Simulation summary

r²SCAN+rVV10 run on anatase-phase TiO2 with 2 Nd substituted for Ti and 1 O atom removed in a cell of 8 formula units, lowest arrangement found, stress-free, space group P1 (remark: not checked against measurements; the anatase cell is probably only metastable; the anatase cell is partly reconstructed; 4f levels left out) finished: fractional contribution of oxygen to the valence band edge = 0.94, fractional contribution of titanium to the valence band edge = 0.06, fractional contribution of titanium to the conduction band edge = 0.96
scalar-relativistic r²SCAN run on isolated neutral Si–Pd atom pair, lowest electronic state found, spin-unrestricted finished: number of excess majority-spin electrons at a distance of 1.1 Å = 2, number of excess majority-spin electrons at a distance of 1.2 Å = 2, number of excess majority-spin electrons at a distance of 1.3 Å = 2, number of excess majority-spin electrons at a distance of 1.4 Å = 0.00, number of excess majority-spin electrons at a distance of 1.5 Å = 0.00, number of excess majority-spin electrons at a distance of 1.6 Å = 0.00
optB88-vdW//rev-vdW-DF2 run on ZrAl3 (I4/mmm), (103) surface, outer planes as cut: Al/Al/Al/Al at depths of 0.0/0.4/0.8/1.2 Å, number 1 by rising energy of 2 such terminations, which differ deeper down, axes: 4.0 × 4.0 × 17.3 Å (remark: not checked against measurements) finished: γ_surf (at mid-range chemical potentials) = 1.50 J/m^2
RPBE//rev-vdW-DF2 run on BHOC(CF3)(CHC(CF3)(O))* → BOC(CF3)(CHC(CF3)(O))* + H* on Ir(111) (remark: not checked against measurements) finished: energy change of the surface reaction, each species adsorbed on its own = -0.47 eV